{"compound": "W4GaS8 (001)", "space_group": "F-43m, no. 216", "system": "14.7 Å slab", "method": "revPBE", "remark": "doubtful: it includes the strain energy of another functional's geometry", "γ_surf [J/m²]": 0.34}
{"compound": "ordered W0.5Mo0.5Si2", "space_group": "C2/m, no. 12", "method": "MACE-MPA-0 (machine-learned potential)", "ΔEf [eV atom⁻¹]": -0.44}
{"compound": "Al2In2PAs3", "space_group": "Amm2, no. 38", "method": "r²SCAN", "remark": "doubtful: it includes the strain energy of another functional's geometry", "mixing energy relative to In4PAs3 and Al4PAs3 in the Amm2 structure [meV atom⁻¹]": 13.30}
{"compound": "R8 germanium (11-20)", "space_group": "R-3, no. 148", "system": "12.3 Å film with H-terminated surfaces", "method": "GGA-PBEsol", "calculated band gap [eV]": 0.28}
{"compound": "antimony(III) sulfide", "space_group": "R-3m, no. 166", "system": "isolated sheet, 2L", "method": "r²SCAN", "electron affinity [eV]": 5.04}
{"compound": "ordered Ge0.5Si0.5O2", "space_group": "P2_1, no. 4", "method": "r2SCAN+D3(BJ)", "remark": "doubtful: it includes the strain energy of another functional's geometry", "ΔEf [eV atom⁻¹]": -2.41}
{"compound": "Ti2ZrCN2", "space_group": "I4mm, no. 107", "system": "B at the N position (next to 2 Ti and 4 Zr), 1/10 substitution", "method": "r²SCAN", "density of states within about 0.4 eV of the Fermi energy [states/eV per atom]": 0.320}
{"compound": "W2MoGe2Si4", "space_group": "Fmm2", "system": "V substituting for W (next to 2 Ge and 8 Si), 1 in 6", "method": "GGA-PBEsol", "substitution energy E_sub [eV]": -0.33}
{"compound": "LaMn2Ir2As12", "space_group": "C2/m", "method": "GGA-PBE", "magnetic moment [μ_B/atom]": 0.06}
{"compound": "PbSiGe2 (11-20)", "space_group": "P3m1, no. 156", "system": "8.3 Å slab", "method": "r²SCAN", "calculated direct gap Eg,dir [eV]": 0.728}
{"compound": "CaF2-type cobalt disilicide", "method": "GGA-PBE", "density of states within about 0.2 eV of the Fermi energy [states/eV per atom]": 0.332, "Fermi velocity averaged over the Fermi surface [10⁵ m/s]": 7.664}
{"compound": "Sc2AlN3 (10-10)", "space_group": "P-3m1, no. 164", "system": "5.4 Å slab", "method": "LDA", "ionization energy [eV]": 5.12}